{"compound": "In-Ga-Zn oxide (amorphous, 3:2:1 metal atomic ratio)", "system": "In atom (bonded to 4 O; to 5 O without the defect; 3.03 Å from the defect) at an O vacancy holding two H (charge +2; as one H on metal and a hydroxyl; the missing O was bonded to 2 In, 1 Ga and 1 Zn; nearest metals Ga at 1.9 Å, Zn at 2.4 Å, In at 2.7 Å, In at 3.0 Å and In at 3.7 Å)", "method": "HSE06 on r²SCAN geometries", "remark": "such values missed their lab check, which had only other elements; a learned potential made the glass", "C_Q(¹¹⁵In) [MHz]": -206}
{"compound": "non-crystalline InGaZnO4", "system": "In atom (bonded to 6 O; 3.92 Å from the defect) at an O vacancy (charge 0; the missing O was bonded to 1 In and 3 Zn; nearest metals Zn at 1.6 Å, In at 1.7 Å, Zn at 1.8 Å, Zn at 2.8 Å and Zn at 3.3 Å)", "method": "DFT-r2SCAN", "remark": "such values missed their lab check, which had only other elements; a learned potential made the glass; includes a lasting rearrangement of the glass; the sign means little, as η is near 1", "C_Q(¹¹⁵In) [MHz]": -112, "η (EFG)": 0.95}